GGA-PBEsol predicts that Zn2Rh4Sr3 in #12 has a min. optical phonon freq. at Γ (imag. as negative) of 66.71 cm^-1. MACE-MPA-0+D3(BJ) (machine-learned potential) predicts that Ga2CdGeO6 in #15 has a min. optical phonon freq. at Γ (imag. as negative) of 35.70 cm^-1. MACE-MPA-0 (machine-learned potential) gives Ni2PdFe2Mn in #99 a min. optical phonon freq. at Γ (imag. as negative) of 85.49 cm^-1. GGA-PBEsol predicts that Pt2Pd3Cu in P4/mmm has a min. optical phonon freq. at Γ (imag. as negative) of 63.87 cm^-1. rVV10 predicts that SnGaTe in #166 has a min. optical phonon freq. at Γ (imag. as negative) of 31.97 cm^-1. PET-MAD-S 1.6 (machine-learned potential) gives ordered In0.4Al0.6As in #8 a min. optical phonon freq. at Γ (imag. as negative) of 54.25 cm^-1. GGA-PBEsol predicts that Zn6Zr5Y in #71 has a min. optical phonon freq. at Γ (imag. as negative) of 44.38 cm^-1. PET-OMAD-S (machine-learned potential) predicts that NbTa2HfC4 in #160 has a min. optical phonon freq. at Γ (imag. as negative) of 93.21 cm^-1. MACE-MPA-0 (machine-learned potential) gives CrScO4 in #141 a min. optical phonon freq. at Γ (imag. as negative) of 59.14 cm^-1. MACE-MPA-0 (machine-learned potential) gives BaIrRhP2 in I-4m2 a min. optical phonon freq. at Γ (imag. as negative) of 54.49 cm^-1. PET-OMAD-S (machine-learned potential) predicts that Pd7Pt2 in #189 has a min. optical phonon freq. at Γ (imag. as negative) of 19.79 cm^-1. MACE-MPA-0+D3(BJ) (machine-learned potential) predicts that Sn3ZrS7Se in #6 has a min. optical phonon freq. at Γ (imag. as negative) of 41.18 cm^-1. PET-OMAD-S (machine-learned potential) gives V4AuCuC2 in P-6m2 a min. optical phonon freq. at Γ (imag. as negative) of 66.30 cm^-1. SevenNet-0 (machine-learned potential) gives Bi2Sr3O in #63 a min. optical phonon freq. at Γ (imag. as negative) of 12.50 cm^-1. GGA-PBEsol gives Al2BPAs2 in #156 a min. optical phonon freq. at Γ (imag. as negative) of 60.77 cm^-1. GGA-PBEsol gives CdAg2SiS2Se2 in #42 a min. optical phonon freq. at Γ (imag. as negative) of 29.90 cm^-1. GGA-PBEsol predicts that NiPt2Cs2Se4 in #69 has a min. optical phonon freq. at Γ (imag. as negative) of 47.34 cm^-1. PET-MAD-S 1.6 (machine-learned potential) predicts that CuPd2Mg6 in #164 has a min. optical phonon freq. at Γ (imag. as negative) of 36.96 cm^-1. PET-OMat-S (machine-learned potential) gives Zr6GeBi2 in #189 a min. optical phonon freq. at Γ (imag. as negative) of 73.22 cm^-1. GGA-PBEsol predicts that NiRh4Si2 in #166 has a min. optical phonon freq. at Γ (imag. as negative) of 141.9 cm^-1. PET-MAD-S 1.6 (machine-learned potential) predicts that PbHg4Se5 in Imm2 has a min. optical phonon freq. at Γ (imag. as negative) of 13.98 cm^-1. GGA-PBEsol gives Ta3C2 in #167 a min. optical phonon freq. at Γ (imag. as negative) of 121.7 cm^-1. r²SCAN predicts that FeCo6Ni5 in Immm has a min. optical phonon freq. at Γ (imag. as negative) of 138.5 cm^-1. GGA-PBEsol gives RhRuMgSi in #216 a min. optical phonon freq. at Γ (imag. as negative) of 207.0 cm^-1. MACE-MPA-0 (machine-learned potential) predicts that WTa2Ge6 in #21 has a min. optical phonon freq. at Γ (imag. as negative) of 87.86 cm^-1. MACE-MPA-0 (machine-learned potential) predicts that AlCuCoTa in #216 has a min. optical phonon freq. at Γ (imag. as negative) of 123.4 cm^-1. MACE-MPA-0 (machine-learned potential) gives MgK2GeSe4 in #121 a min. optical phonon freq. at Γ (imag. as negative) of 41.02 cm^-1. MACE-MPA-0 (machine-learned potential) gives FeNb2Ta3 in #65 a min. optical phonon freq. at Γ (imag. as negative) of 93.22 cm^-1. EAM (force field) gives WMo2Co2 in I4mm a min. optical phonon freq. at Γ (imag. as negative) of 115.1 cm^-1. PET-OMat-S (machine-learned potential) predicts that Al2CaTe4 in #125 has a min. optical phonon freq. at Γ (imag. as negative) of 41.41 cm^-1. SevenNet-0 (machine-learned potential) gives CdPbOCl2 in #14 a min. optical phonon freq. at Γ (imag. as negative) of 19.24 cm^-1. GGA-PBEsol predicts that Ni2La3N3P2 in #139 has a min. optical phonon freq. at Γ (imag. as negative) of 89.79 cm^-1.